Calculated properties

compound & symmetry & theory & remark & magnetization M [μ_B/atom] \\
\hline
CuKTe & P63/mmc, hexagonal & r²SCAN+rVV10 & - & 0.00 \\
europium(II) metaborate & Pbcn, orthorhombic & r2SCAN meta-GGA & the magnetic order is undecided & 1.00 \\
Ni14SiV & Pmmm, orthorhombic & r2SCAN meta-GGA & - & 0.46 \\
O6Ra4Ru & I4/mmm, tetragonal & r2SCAN meta-GGA & the magnetic order is undecided & 0.19 \\
Ag2Ba2O5 & P42/m, tetragonal & r2SCAN meta-GGA & the magnetic order is undecided & 0.01 \\
Hf2Ru5Ga2 & P3m1 & r2SCAN meta-GGA & the magnetic order is undecided & 0.00 \\
BaNb4O3N2 & I4/mmm & r2SCAN meta-GGA & - & 0.00 \\
Ba2HfO6Pb & R-3, rhombohedral & r2SCAN meta-GGA & - & 0.00 \\